Simulation summary

compound  space group  theory  result
Te4 Y2 Zn1  Pnma, No. 62  r2SCAN+rVV10  hole mass (along a) 0.43 m_e; hole mass (along b) 0.44 m_e; hole mass (along c) 0.67 m_e
Cu3 La4 Mo1 O12  P2_1/m, No. 11  r2SCAN meta-GGA  hole mass (along b) 6.6 m_e; hole mass (along c) 8.9 m_e
Ba3Ge2B6O16  P-1  r2SCAN meta-GGA  hole mass (at 28° from the normal to the ab plane) 3.8 m_e; hole mass (at 12° from the normal to the ac plane) 12 m_e; hole mass (at 19° from a) 28 m_e
Ba1 Cu2 O8 V2  P-1, No. 2  r2SCAN meta-GGA  hole mass (at 6° from the normal to the ac plane) 9.3 m_e; hole mass (at 2° from a) 13 m_e
LiCo(SeO4)2  C2/m  r2SCAN+U  hole mass (along b) 1.6 m_e; hole mass (at 19° from [101]) 6.7 m_e; hole mass (at 6° from [10−1]) 21 m_e
Cl6 Mg1 Te1  C2/m, No. 12  r2SCAN+rVV10  hole mass (along [101]) 0.64 m_e; hole mass (along b) 3.6 m_e; hole mass (along [10−1]) 11 m_e
MnGaTaO6  P42nm  r2SCAN+U  hole mass (in the ab plane) 1.6 m_e; hole mass (along c) 2.0 m_e
C22H20N2O18U2  P-1, No. 2  r2SCAN+rVV10  hole mass (at 9° from b) 4.2 m_e; hole mass (at 17° from [111]) 9.1 m_e; hole mass (at 20° from [10−1]) 39 m_e
AgIn5S8  P-42m  r2SCAN+rVV10  hole mass (in the ab plane) 0.99 m_e
SrHF (strontium hydride fluoride)  P4/nmm, No. 129  r2SCAN meta-GGA  hole mass (in the ab plane) 1.1 m_e; hole mass (along c) 1.4 m_e
Ag1 Cr1 S4 Ti1  P2, No. 3  r2SCAN meta-GGA  hole mass (at 7° from the normal to the bc plane) 0.22 m_e; hole mass (at 7° from c) 0.72 m_e; hole mass (along b) 0.87 m_e
RbGdCdSe3  Cmcm  r2SCAN+rVV10  hole mass (along a) 0.60 m_e; hole mass (along b) 1.6 m_e; hole mass (along c) 2.7 m_e
CaTaO2N (calcium tantalum oxynitride)  I4/mcm, No. 140  r2SCAN meta-GGA  hole mass (in the ab plane) 3.9 m_e; hole mass (along c) 0.15 m_e
CdNi2Cl6  P-31m  r2SCAN+U+rVV10  hole mass (in the ab plane) 2.5 m_e
Cd1 Ga1 S1 Sb1  R3m, No. 160  r2SCAN+rVV10  hole mass (in the ab plane) 0.24 m_e; hole mass (along c) 2.1 m_e
CuSO4 (copper sulfate)  P-1, No. 2  r2SCAN meta-GGA  hole mass (at 11° from [011]) 1.8 m_e; hole mass (at 20° from [1−10]) 3.2 m_e; hole mass (at 13° from [11−1]) 4.3 m_e
Mg1 Rb2 Sn1 Te4  I-42m, No. 121  r2SCAN+rVV10  hole mass (in the ab plane) 0.77 m_e; hole mass (along c) 1.2 m_e
mullite-type Bi2Ga4O9  -  r2SCAN meta-GGA  hole mass (along a) 2.6 m_e; hole mass (along b) 4.3 m_e; hole mass (along c) 13 m_e
γ-lithium orthovanadate  -  r2SCAN meta-GGA  hole mass (along b) 4.7 m_e; hole mass (along c) 5.3 m_e; hole mass (along a) 11 m_e
Rb2NaMgCl5  Cmc21  r2SCAN+rVV10  hole mass (along a) 1.4 m_e
C8H12Br2O  P-1, No. 2  r2SCAN+rVV10  hole mass (at 16° from [11−1]) 4.0 m_e; hole mass (at 9° from [1−10]) 5.5 m_e; hole mass (at 9° from [111]) 39 m_e
K3PuO4(OH)2·2H2O  P21/c  r2SCAN meta-GGA  hole mass (along [10−1]) 2.7 m_e; hole mass (along b) 4.8 m_e; hole mass (at 3° from [101]) 8.8 m_e
C12H16Cl2O2  P2_1/c, No. 14  r2SCAN+rVV10  hole mass (along a) 3.5 m_e; hole mass (along b) 41 m_e
O9 Sr3 W2  R-3c, No. 167  r2SCAN meta-GGA  hole mass (in the ab plane) 3.1 m_e; hole mass (along c) 2.8 m_e
AgCdF6  P-1  r2SCAN meta-GGA  hole mass (at 21° from [1−11]) 2.3 m_e; hole mass (at 15° from [1−1−1]) 7.2 m_e; hole mass (at 3° from [11−1]) 11 m_e
Ac1 O8 Rb1 W2  C2/m, No. 12  r2SCAN meta-GGA  hole mass (at 10° from the normal to the bc plane) 2.1 m_e; hole mass (at 10° from c) 34 m_e; hole mass (along b) 35 m_e
Cl6 Ga1 K1 Zr1  P4_2nm, No. 102  r2SCAN+rVV10  hole mass (in the ab plane) 2.1 m_e; hole mass (along c) 42 m_e
O4 Rb1 Si1 Y1  P2_1/m, No. 11  r2SCAN meta-GGA  hole mass (along b) 1.6 m_e; hole mass (along a) 8.0 m_e
Ag2 H6 Ir1 Li1  P-3m1, No. 164  r2SCAN meta-GGA  hole mass (in the ab plane) 0.60 m_e; hole mass (along c) 1.5 m_e
Na2SnAs2Se6  P-3  r2SCAN+rVV10  hole mass (in the ab plane) 1.1 m_e; hole mass (along c) 2.1 m_e
C6H16Cl2N2O3  P2_1, No. 4  r2SCAN+rVV10  hole mass (at 4° from a) 7.1 m_e; hole mass (along b) 10 m_e; hole mass (at 4° from the normal to the ab plane) 33 m_e
I3 O1 Sc2  C2/m, No. 12  r2SCAN+rVV10  hole mass (along b) 3.1 m_e; hole mass (at 3° from c) 27 m_e